Computed values

r2SCAN+U run on BiGaCrO5 (C2/c) finished: Bi 6s partial density of states at the Fermi level per eV per Bi atom = 0.064, Bi 6p partial density of states at the Fermi level per eV per Bi atom = 0.020, Ga 4s partial density of states at the Fermi level per eV per Ga atom = 0.003, Ga 4p partial density of states at the Fermi level per eV per Ga atom = 0.012, Cr 3d partial density of states at the Fermi level per eV per Cr atom = 0.53, O 2p partial density of states at the Fermi level per eV per O atom = 0.14